Calculated properties

Crystal & Space group & Method & Theoretical VBM–CBM gap [eV] \\
\hline
monoclinic Co$_{2}$Ge$_{2}$Pd$_{4}$Si & Pm & DFT (PBE) & 0.00 \\